DFT results

Within RPBE on rescaled r2SCAN geometries, the V_O–I complex in iridium(IV) oxide (P4<sub>2</sub>/mnm) (I coordination: 4 Ir + 6 O) (remark: not checked against measurements; the small cell strains the interstitial, raising its energy) is found to have a binding energy of interstitial iodine to the vacancy excluding ZPE (positive for attraction) of 4.45 eV and a zero-point-corrected vacancy binding energy E<sub>bind</sub> of interstitial I (ZPE from r2SCAN, positive when binding is favorable) of 4.45 eV.